r2SCAN meta-GGA predicts that ScPd6Si4 (space group P-6m2) has a shear modulus of 55 GPa and a Young's modulus of 150 GPa.